First-principles data

According to r²SCAN, AgCsO2 (Pmmm, orthorhombic) has a cell volume per atom of 19.7 Å3/atom. At the GGA-PBEsol level, KLaO6Zr2 (Amm2, orthorhombic) shows an E_form of -3.31 eV/atom.